Computed values

Q: What does r2SCAN meta-GGA give for antifluorite Mg2Si?
A: The per-atom electron population of the occupied Si(3p) states is 4.6 and the barycentre of the filled part of the Si 3p band referenced to the valence band edge E_v is -2.24 eV.

Task: estimate the r2SCAN meta-GGA result for Sc4MgGa5 (P4/mmm, no. 123).
Answer: formation enthalpy -0.52 eV atom⁻¹

Q: What does r2SCAN meta-GGA give for Mg2Ir3Al9 (Cmcm, no. 63)?
A: The calculated fundamental gap including spin–orbit effects is 0.00 eV.

Task: estimate the r2SCAN meta-GGA result for Y11Co4In9 (Cmmm).
Answer: spontaneous magnetization 0.073 T and P(E_F) 6 %